* 2H-WS2, O substitutional on S, Δμi = 0 for all elements, relative to the elemental phases: rev-vdW-DF2 with HSE06 band edges (remark: not checked against measurements) formation energy with Fermi level in mid gap -1.37 eV, most stable charge with Fermi level in mid gap 0.00 e
* Br atom transfer from adsorbed MoOBr to the Si-terminated Mo3Si(110) surface, leaving MoO*: optB88-vdW//rev-vdW-DF2 (remark: the same calculation in rev-vdW-DF2 missed its lab check) activation barrier from the adsorbed reactant 0.61 eV
* S adsorbed on clean RuAl(110), coverage 12.0 nm⁻², reaction 1/2 S2(g) → S(surface), surface area of 1.00 nm² per cell: r2SCAN+rVV10 (remark: this method missed its lab check; a rebuilt layer, which a real surface needn't reach; r2SCAN+rVV10's magnetism here may be an artefact) mean reaction energy (from zero up to this coverage) -2.32 eV, mean reaction energy (from 8.0 per nm² up to this coverage) -1.26 eV
* gas-phase dissociative ionization e⁻ + HfCl4(thf) → HfCl4⁺ + THF + 2 e⁻, thf: tetrahydrofuran: PBE0-D3(BJ)//ωB97X-D3(BJ) (remark: not checked against measurements) thermochemical threshold energy at 0 K 12.13 eV